DFT results

Task: estimate the DFT (r2SCAN) result for ordered In0.5Ga0.5As (Pna21).
Answer: crystal density 5.45 g cm⁻³, energy above the convex hull of competing phases 17 meV per atom and cohesive energy 3.15 eV per atom

Q: What does DFT (r2SCAN) give for GdY2In3O9 (P63cm) (remark: the magnetic order is undecided)?
A: The maximum local magnetic moment is 6.86 μ_B, the μ_0M_s is 0.38 T and the energy gain of the FM state over the most stable alternative spin configuration is 0.0 meV per magnetic atom.

Q: What does HSE06 with spin-orbit coupling give for Cs2LiSbCl6 (Fm-3m)?
A: The HSE06+SOC band gap is 3.53 eV, the HSE06 spin splitting at the valence band maximum is 0.000 meV, the HSE06 k-linear spin-splitting coefficient at the VBM is 0.00 eV Å, the Rashba-like share of the spin pattern at the top of the valence band (HSE06 hybrid functional) is 0.00 %, the CB-edge spin splitting Δ_c from HSE06 is 0.000 meV and the linear spin-splitting coefficient at the conduction band minimum (HSE06) is 0.00 eV Å.

Task: estimate the r2SCAN+D4 result for PtGe2Te2I2Cl2 (P-3m1).
Answer: calculated energy band gap 0.88 eV

Q: What does r2SCAN+rVV10 give for a neutral S vacancy in BiSbS3 (R3m) (S-rich)?
A: The defect formation enthalpy ΔH_f is 1.32 eV.

Q: What does DFT (r2SCAN) give for a ScFePd2(1 0 0) slab (I4/mmm)?
A: The WF is 4.01 eV.

Task: estimate the DFT (r2SCAN) result for U3Au3Sn4 (I-43d).
Answer: average volume per atom 24.9 Å³ per atom

Q: What does DFT (r2SCAN) give for TcPt4 (R-3m) (no spin)?
A: The formation energy is -0.04 eV per atom.

Task: estimate the DFT (r2SCAN) result for BaPaW2N6 (P4/mmm).
Answer: average volume per atom 15.3 Å³ per atom

Q: What does HSE06+D3 give for InNHCl (P-3m1)?
A: The magnetization M is 0.00 μ_B/atom.

Task: estimate the DFT (r2SCAN) result for chalcopyrite MgSiP2 (I-42d).
Answer: crystal density 2.28 g cm⁻³, energy above the convex hull of competing phases -77 meV per atom and cohesive energy 3.81 eV per atom
In experiments on it, the density is 2.296 g/cm³ (chalcopyrite, X-ray).

Task: estimate the DFT (r2SCAN) result for V17Fe3Sb16 (P2/m) (no spin).
Answer: average volume per atom 19.1 Å³ per atom

Task: estimate the the study of adsorption in HSE06+D4 (starting from r2SCAN's structures) result for a MnHfO3(0001) slab (R-3) (slab: large).
Answer: energy of adsorption of CO from the D4-corrected HSE06 hybrid functional -0.43 eV

Task: estimate the DFT (r2SCAN) result for WCo4GeB2 (I4/mcm).
Answer: crystal density 9.78 g cm⁻³, energy above the convex hull of competing phases 251 meV per atom, cohesive energy 5.38 eV per atom and density of states at the Fermi level 0.30 per eV per atom

Task: estimate the r2SCAN+rVV10 result for Co2Sn3Te3 (R32).
Answer: average volume per atom 22.6 Å³ per atom

Q: What does r2SCAN+rVV10 give for CsSiF5 (R3m)?
A: The crystal density is 3.17 g cm⁻³, the energy above the convex hull of competing phases is 40 meV per atom and the cohesive energy is 4.84 eV per atom.

Task: estimate the DFT (r2SCAN) result for wurtzite-derived beryllium silicon nitride.
Answer: crystal density 3.24 g cm⁻³ and cohesive energy 5.91 eV per atom
In experiments on it, the density is 3.24 g/cm³ (298 K, X-ray).

Task: estimate the hybrid DFT (HSE06) result for Gd2LuTiO5N (Cmc21).
Answer: calculated direct gap E_g^dir 4.41 eV and calculated electronic band gap E_g with SOC included 4.25 eV

Task: estimate the hybrid DFT (HSE06) result for AlSb (F-43m).
Answer: calculated energy band gap 1.77 eV
In experiments on AlSb (F-43m), the band gap is 1.58 eV (indirect).

Task: estimate the hybrid DFT (HSE06) result for LiCuCdSiSe4 (P21/c).
Answer: calculated energy band gap 2.38 eV

Task: estimate the DFT (r2SCAN) result for Na8Mg9Al6SiP16 (Cm).
Answer: crystal density 2.17 g cm⁻³, energy above the convex hull of competing phases -3 meV per atom and cohesive energy 3.38 eV per atom

Q: What does DFT (r2SCAN) give for Ba2CaSnTe4 (P2/m)?
A: The formation energy is -1.56 eV per atom.

Q: What does hybrid DFT (HSE06) give for Ga23Sn2As11P12 (P3m1)?
A: The calculated electronic band gap E_g with SOC included is 0.15 eV, the crystal density is 4.75 g cm⁻³ and the energy above the convex hull of competing phases is 59 meV per atom.

Q: What does r2SCAN+rVV10 give for Rb2GdScO4 (P-31m)?
A: The formation energy is -2.95 eV per atom.